First-principles data

[DFT (r2SCAN)] ordered Zr₀.₂₅Ti₀.₇₅As₀.₅P₀.₅ [#156]: atomic volume = 17 A^3/atom
[DFT (r2SCAN)] Bi₄CrTi₁₀Sb [#97]: elastic tensor component C11 = 194 GPa, elastic tensor component C12 = 81.0 GPa, elastic tensor component C13 = 51.9 GPa, elastic tensor component C33 = 178 GPa, elastic tensor component C44 = 43.1 GPa, elastic tensor component C66 = 73.9 GPa